1. Ba2SrMgSi2 (space group Pmc21): PBEsol average volume per atom 30.6 A^3/atom
2. monoclinic AgP2VS6 (space group P2/c), two-dimensional (2D) nanosheet, 1 layer: rVV10 (remark: not the ground state) cleavage energy E_cl 0.35 J/m^2